4H-Cu (0001), 14.5 Å thick by DFT (PBE) → calculated band gap 0.00 eV [lab value: bulk Cu (Fm-3m): band gap 0 eV (a metal, no gap)]
orthorhombic WNbCN in Pmm2, Bi on the W site, doped with 12.5% bismuth by DFT (PBE) → electronic DOS in a window of about ±0.4 eV centered on the Fermi energy 0.202 states/eV per atom